r²SCAN gives YSc2AlN4 [Cm] ((100) biaxial strain, ε = -0.75%) an effective mass of electrons of 0.30 m_0.